Computed values

According to r2SCAN meta-GGA, La<sub>2</sub>InAlO<sub>6</sub> (space group R-3) has an ion-clamped dielectric constant (r²SCAN) of 4.42.
According to r²SCAN+U, K2CoTiO4 (space group C2/m) has a heat of formation of -2.19 eV per atom.
According to HSE06+D3, claudetite II (arsenious oxide) has a theoretical direct band gap of 4.74 eV, a density ρ of 4.13 g/cm³ and a ΔE vs. competing phases of -108 meV per atom. When As2O3 (P21/c) is measured, the band gap is 4.0 eV (monoclinic) and the density is 4020 kg/m³ (monoclinic (claudetite II)).
At the r²SCAN+U level, CeNb<sub>2</sub>O<sub>6</sub> (space group Pnma) (remark: the magnetic order is undecided) shows a net spin moment of 0.16 μB per atom.
At the r²SCAN+U level, PbVF<sub>6</sub> (space group Fm-3m) (element: K) shows an average binding energy of interstitial K of 3.68 eV per atom, an average K intercalation voltage of 3.68 V, a volume increase of the K-filled structure relative to the unfilled host of 0.9 %, an energy of the K-filled structure relative to competing phases of 63 meV per atom and a magnitude of the volume change per added K atom of 1.4 Å3.
At the r2SCAN meta-GGA level, Sm<sub>4</sub>Fe<sub>3</sub>PdO<sub>12</sub> (space group P2<sub>1</sub>/c) shows a max. AM spin splitting of 0.45 eV, an average altermagnetic spin splitting of 0.157 eV and an altermagnetic (AM) stabilisation energy ΔE = min(E<sub>non</sub>-AM) − min(E<sub>AM</sub>) of 15.1 meV per magnetic atom.
At the HSE06 hybrid DFT level, TlBiHf<sub>2</sub>O<sub>6</sub> (space group Pmc2<sub>1</sub>) shows a theoretical direct band gap of 3.59 eV.
At the HSE06 hybrid DFT level, Ca2In2Te3 (space group R-3m) shows a theoretical direct band gap of 1.28 eV.